| Crystal | Space group | Case | Method | Remark | Result |
|---|---|---|---|---|---|
| ZnWN₂ | P6₃mc | - | r2SCAN+rVV10 | - | computed electronic band gap 0.0 eV |
| Ag₂₄PdP₇Te₃₂ | P1 | - | r2SCAN+rVV10 | - | E_f 0.0 eV/atom |
| ScAsS | Pnma | (210) surface | r²SCAN | - | ionisation energy 5.3 eV |
| Ca₃V₂O₇ | Cmc2₁ | (010) surface | r2SCAN+U | with the H2O split | H₂O adsorption energy at a metal or metalloid cation site -1.59 eV; ΔΔE_ads(CO − H₂O) at a metal/metalloid ion site 1.30 eV |
| K₃BiTe₃ | P2₁3 | - | r2SCAN+rVV10 | - | rigidity modulus 8 GPa; elastic modulus 19 GPa |
| Cd₃BeTe₄ | P-43m | - | r2SCAN+rVV10 | - | average volume per atom 31 Å³/atom |
| Ag3BO3 | R-3c | - | r²SCAN | - | net magnetic moment μ 0.0 μB/atom |
| MnGaSi | I4/mmm | - | r2SCANh | - | ρ 6.48 g/cm3; signed distance to the hull of all other phases (positive above) 244 meV/atom |
| Ba₇MnW₈O₃₂ | P1 | - | B3LYP | - | average volume per atom 17 Å³/atom |
| Nb₄O₅ | P4₂/nmc | Seᵢ | r²SCAN | may include the filling of a band, with the framework broken | Se binding energy (one added atom) -2.91 eV |
| NbMoB | Cmcm | - | r²SCAN | - | bulk modulus B0 269 GPa |
| ZrMoO₅ | C2/c | - | r²SCAN | - | bulk modulus B0 37 GPa |
| NaV3O8 | P21/m | - | r2SCAN+U | - | E_f -2.4 eV/atom |
| Ag₂HgGeSeS₃ | Cm | Ni_Ag | the study of a defect (r2SCAN, against HSE06's band edges) | - | defect formation energy at mid-gap under the most favorable growth conditions 0.36 eV |
| Sr₅CdNb₃₆O₉₆ | C2 | - | r²SCAN | - | computed electronic band gap 2.5 eV |
| La₃AgSiS₇ | P6₃ | - | an optimally tuned hybrid (PBE-based, with a spin-orbit correction) | - | min. direct gap minus Eg (optimally tuned hybrid DFT) 0.16 eV |